MgTaRuIr (F-43m) / PBEsol+DMFT / largest paramagnetic-state d-shell local moment at long times 0.050 μB / largest instantaneous d-shell magnetic moment 1.406 μB / quasi-particle mass in units of the bare band mass 1.058
CaNiSi2 (P63/mmc), uniaxial strain ε = +2% along [0001] / PET-OMAD-S (machine-learned potential) / cell volume per atom 17.2 Å^3/atom
NbIr2 (Cmcm) / HISS / computed E_gap 0.00 eV
In2B2NAs3 (Amm2), at p = 6 GPa / HSEsol (remark: doubtful) / density of states within about 0.2 eV of the Fermi energy 0.248 states/eV per atom